{"formula": "Cd8Se3STe4", "sg": "Pm", "xc": "Stillinger-Weber (force field)", "average volume per atom [Å³ per atom]": 30.3}
{"formula": "BaSrCaRuO6", "sg": "F-43m", "xc": "OFR2", "remark": "not the ground state", "average volume per atom [Å³ per atom]": 14.0}
{"formula": "Au2 La3 Si4", "sg": "C2/m", "xc": "DFT (r2SCAN)", "average volume per atom [Å³ per atom]": 22.8}
{"formula": "O4 Sr2 Zr1", "sg": "Pbam", "xc": "rigid-ion Morse (force field)", "average volume per atom [Å³ per atom]": 15.4}
{"formula": "Al2 As1 In3 N2 P2", "sg": "Pm", "xc": "DFT (PBEsol)", "average volume per atom [Å³ per atom]": 19.3}
{"formula": "Zn2CdBeS2Te2", "sg": "Pm", "xc": "PET-OMAD-S+D3(BJ) (machine-learned potential)", "average volume per atom [Å³ per atom]": 22.6}
{"formula": "Fe1 O12 Sc4 V3", "sg": "P-1", "xc": "DFT (PBEsol)", "remark": "doubtful", "average volume per atom [Å³ per atom]": 9.7}
{"formula": "In4P2AsSb", "sg": "P3m1", "xc": "DFT (r2SCAN)", "average volume per atom [Å³ per atom]": 28.7}